Simulation summary

1. as-grown Ge:Ga (Ga concentration 10^20.6 cm⁻³, growth at 900 °C): HSE (25% exact exchange in Si, 33% in Ge) defect energies with mass action log10 p (cm^-3) 20.60